Calculated properties

rhombohedral ordered Zn0.75Hg0.25S0.5Se0.5 [R3m] / PBEsol / formation energy: -0.57 eV/atom
rhombohedral Cu2SiCl6 [R3] / HSE06+D3(BJ) / formation energy: -0.90 eV/atom